Simulation summary

compound, case, theory, remark, result
amorphous TiO₂ with 4.1×10¹⁴ OH/cm², "reaction O-H* + MoO2Cl2 → O-MoO2Cl* + HCl at a full inhibitor layer of trimethoxy(propyl)silane (bound by Si(nPr)(OMe)3 + H* → SiC5H13O2* + CH4O; 2.0 per nm²), 1.46 nm² periodic slab model", rev-vdW-DF2//r2SCAN+rVV10, not checked against measurements; one patch of a glass that a learned potential made, overall energy change of reaction from isolated reactants to isolated products -0.23 eV
amorphous SiO₂ with 4.1 OH per nm² plus the O-MoO₂Br* groups left by O-H* + MoO₂Br₂ → O-MoO₂Br* + HBr, "reaction MoO2Br* + H2 → MoHO2* + HBr, 1.45 nm² periodic slab model", HSE06-D3(BJ)//r2SCAN+rVV10, not checked against measurements; one patch of a glass that a learned potential made; the reference surface relaxed to a lower form; the slab has a lower form, reaction energy from the separated reactants to the adsorbed products 1.01 eV; overall energy change of reaction from isolated reactants to isolated products 1.31 eV; energy required to desorb the gaseous product 0.30 eV
bond scission in cyclo[C(C(C)(CH₃))CHCHC(CH₂)CHCH]* that forms cyclo[C(C(C)(CH₃))CHCC(CH₂)CHCH]* and an adatom of H on Ru(0001), -, RPBE//rev-vdW-DF2, not checked against measurements, Δ_rE for separately adsorbed species 0.42 eV
the reaction Ir(CH2CHCH2)2(CH2CCH2)* → Ir(CH2CHCH2)2* + CH2CCH2* on Ir(111), -, r2SCAN+rVV10//rev-vdW-DF2, this method puts whole depositions too far uphill, Δ_rE for separately adsorbed species -0.40 eV
reaction Ti(CH3)2Cp2* → Ti(cyclo[CCHCHCHCH])(CH3)2(Cp)* + H* on Al-terminated Al3Ti(110), -, RPBE//rev-vdW-DF2, this method puts whole depositions too far uphill, Δ_rE for separately adsorbed species 0.57 eV
pristine Cu(111), "reaction HfCp(NMe2)3 → C11H22HfN3* + H* (by C-H scission; HfCp(NMe2)3 = (cyclopentadienyl)tris(dimethylamido)hafnium) at a full inhibitor layer of hexafluoroacetylacetone (enol) (bound by Hhfac → C5HO2F6* + ½ H2; 2.7 per nm²), 1.48 nm² periodic slab model", r2SCAN+rVV10, "not checked against measurements; a product has no bond to the surface, and might desorb; the inhibitors move aside, over an unknown barrier", reaction energy from the separated reactants to the adsorbed products -0.34 eV
otherwise clean Si(001)-2×1, "reaction H* + H* → H2(g) (recombinative desorption) at facing atoms of two dimer rows (Si-H and Ge-H), 2.36 nm² cell", r2SCAN+rVV10, "not checked against measurements; a bare dimer is flat rather than buckled in some state; a state with two lone dangling bonds may have a lower, spin-polarized form", E_rxn to fully separated products 1.48 eV
amorphous Si₃N₄ with 4.3×10¹⁴ cm⁻² NH₂ and 4.3×10¹⁴ cm⁻² NH, "reaction Ru(tmm)(CO)3 → RuC7H6O3(NH2)* (in which the surface's Si-N bond parts, with what it took from the surface in brackets; Ru(tmm)(CO)3 = tricarbonyl(trimethylenemethane)ruthenium), 1.16 nm² periodic slab model", r2SCAN+rVV10, not checked against measurements; its edge-sharing tetrahedra may be unusually reactive; one patch of a glass that a learned potential made; the slab has a lower form, reaction energy from the separated reactants to the adsorbed products -0.61 eV
the reaction CH3I* → CH3* + I* on Al-terminated θ-CuAl2(001), -, RPBE//rev-vdW-DF2, not checked against measurements, Δ_rE for separately adsorbed species -1.57 eV
the reaction Ti(C6H6)(NH2)* → Ti(C6H6)* + NH2* on N/Ti-terminated TiN(100), -, r2SCAN+rVV10//rev-vdW-DF2, this method puts whole depositions too far uphill, Δ_rE for separately adsorbed species 1.43 eV
dissociation step *Al(CH₃)₂F → *Al(CH₃)F + *CH₃ on the (110) facet of W, -, RPBE//rev-vdW-DF2, this method puts whole depositions too far uphill; a bond is so stretched that an adsorbate may be little more than its pieces, Δ_rE for separately adsorbed species -0.58 eV
surface reaction BHCl_ads → BH_ads + Cl_ads on single-crystal Ni(111), -, optB88-vdW//rev-vdW-DF2, not checked against measurements, Δ_rE for separately adsorbed species -0.32 eV
reaction MoOF₄* + H* → MoOF₃* + HF* on the Mo(110) surface, -, RPBE//rev-vdW-DF2, this method puts whole depositions too far uphill, Δ_rE for separately adsorbed species 0.67 eV
*SiCl₃CH₃ → *SiCl₂CH₃ + *Cl on the Ni/Si-terminated NiSi(111) facet, -, rev-vdW-DF2, not checked against measurements, Δ_rE for separately adsorbed species -1.36 eV
pristine Nb(110) surface, "etch step HCl(g) → Cl (on 3 Nb) + H (on 3 Nb) (HCl breaking its H-Cl bond), in-plane supercell area: 1.23 nm2", rev-vdW-DF2//r2SCAN+rVV10, not checked against measurements, reaction energy with the separated reactants as the zero of energy -3.40 eV
decomposition of surface-bound CHNH₂ to surface-bound NH₂ and CH on silicon-terminated tetragonal MoSi₂(112), -, RPBE//rev-vdW-DF2, not checked against measurements; the surface itself rearranges, Δ_rE for separately adsorbed species -1.41 eV
Ti(0001) with 7.6×10¹⁴ F/cm² on its terrace, "etch step *TiF + *F → TiF2(g) (the Ti is an adatom, and takes F from the terrace), in-plane supercell area: 1.19 nm2", RPBE//r2SCAN+rVV10, not checked against measurements; its electronic state is in doubt; r2SCAN+rVV10's magnetism here may be an artefact; the initial surface has a lower form; the open-shell product is less sure, energy of reaction with the products at infinite separation 3.12 eV
"model ruthenium native oxide, disordered RuO₂ on Ru(0001), OH density 3.8 per nm²", "reaction WF6 → WF5* + F* (with further changes of bonds), 1.57 nm² periodic slab model", rev-vdW-DF2//r2SCAN+rVV10, not checked against measurements; its electronic state is in doubt; one patch of a glass that a learned potential made; other bonds change too, "ΔE_rxn (separated reactants → adsorbed products, surface annealed) -1.26 eV"
pristine Co(0001), "reaction Zr(NMe2)4 → C8H23N4Zr* + H* (by C-H scission; Zr(NMe2)4 = tetrakis(dimethylamido)zirconium), 0.84 nm² periodic slab model", optB88-vdW//r2SCAN+rVV10, not checked against measurements, "ΔE_rxn (separated reactants → adsorbed products, surface annealed) -2.59 eV"
the reaction Rh(EtCp)(chd)* → Rh(cyclo[C(CHCH3)CHCHCHCH])(chd)* + H* on Rh(211), "chd: 1,3-cyclohexadiene", optB88-vdW//rev-vdW-DF2, this method puts whole depositions too far uphill, Δ_rE for separately adsorbed species -1.35 eV
the reaction Al(N(CH3)2)3* → Al(N(CH3)2)2* + N(CH3)2* on Al-terminated Al3Ta(110), -, RPBE//rev-vdW-DF2, this method puts whole depositions too far uphill, Δ_rE for separately adsorbed species -0.27 eV
amorphous HfO2 with 6.7 OH per nm², "reaction [C2H5O]* + Hf(NMe2)4 → NMe2* + [C2H5O]Hf(NMe2)3 (Hf(NMe2)4 = tetrakis(dimethylamido)hafnium) at a full inhibitor layer of ethanol (bound by EtOH + OH* → C2H5O* + H2O; 5.9 per nm²), 1.19 nm² cell", r2SCAN+rVV10, not checked against measurements; one patch of a glass that a learned potential made, reaction energy from the separated reactants to the adsorbed products -0.28 eV; overall energy change of reaction from isolated reactants to isolated products 0.43 eV
decomposition of adsorbed Mo(NH₃)(CO)₂ to adsorbed Mo(NH₃)(CO) and CO over the Mo/N-terminated (001) surface of β-Mo₂N, -, r2SCAN+rVV10//rev-vdW-DF2, this method puts whole depositions too far uphill; the surface itself rearranges, Δ_rE for separately adsorbed species 0.88 eV
"splitting of surface-bound SiHN(C(CH₃)(NCH(CH₃)₂))(CH(CH₃)₂) into surface-bound SiH and N,N'-diisopropylacetamidinate fragments on the Si-terminated (111) face of NiSi₂", "iPr-amd: N,N'-diisopropylacetamidinate", RPBE//rev-vdW-DF2, not checked against measurements, Δ_rE for separately adsorbed species -0.11 eV
reaction TiF* + H* → Ti* + HF* on Si/Ti-terminated C54-TiSi2(131) (axes a < b < c), -, r2SCAN+rVV10//rev-vdW-DF2, this method puts whole depositions too far uphill, Δ_rE for separately adsorbed species 2.07 eV
reaction CH3* → CH2* + H* on Al-terminated RuAl(100) precovered with 5.6 CH3 per nm², periodic surface cell of 1.07 square nanometres, RPBE//rev-vdW-DF2, "not checked against measurements; the layer rearranges into a higher form than its reference, and a lower one may exist", Δ_rE for separately adsorbed species 0.82 eV
"Si(100)-(2×1), with one H on each dimer atom", "reaction PCl3 → PCl2* + Cl* (opening one of the surface's Si-Si bonds), 1.18 nm² cell", optB88-vdW//r2SCAN+rVV10, not checked against measurements, "ΔE_rxn (separated reactants → adsorbed products, surface annealed) -1.06 eV"
4H-SiC(0001) with bilayer-height steps and H termination away from the reaction site, "reaction CH3* + H* → CH4(g) (recombinative desorption) at two neighbouring atoms of a step's edge (C-CH3 and C-H), 2.62 nm² simulation cell", HSE06-D3(BJ)//r2SCAN+rVV10, not checked against measurements, E_rxn to fully separated products 3.27 eV
amorphous Al₂O₃ with 7.2×10¹⁴ OH/cm², "reaction O-H* + AlMe2(OiPr) → O-AlMe2* + iPrOH (AlMe2(OiPr) = isopropoxodimethylaluminium) at a full inhibitor layer of aniline (bound by aniline + OH* → C6H6N* + H2O; 4.5 per nm²), less one molecule per cell,, 1.11 nm² periodic slab model", r2SCAN+rVV10, not checked against measurements; one patch of a glass that a learned potential made; the slab has a lower form, reaction energy from the separated reactants to the adsorbed products -0.94 eV; overall energy change of reaction from isolated reactants to isolated products 0.14 eV
step in which adsorbed MoO₂Cl₂ and adsorbed SiI₃ react to give adsorbed MoO₂Cl and adsorbed SiClI₃ on Si-terminated Mo₃Si(110), -, r2SCAN+rVV10//rev-vdW-DF2, this method puts whole depositions too far uphill, Δ_rE for separately adsorbed species 0.05 eV
Ti(CH₃)* -> Ti(CH₂)* + H* on γ-TiAl(110) with Al termination, -, RPBE//rev-vdW-DF2, this method puts whole depositions too far uphill; may include the slab's own magnetism, Δ_rE for separately adsorbed species -0.01 eV
dissociation of C₂H₅* into CH₃CH* and H* on the Si-terminated TiSi(210) surface (lattice parameters b < c < a), -, RPBE//rev-vdW-DF2, not checked against measurements, Δ_rE for separately adsorbed species 0.08 eV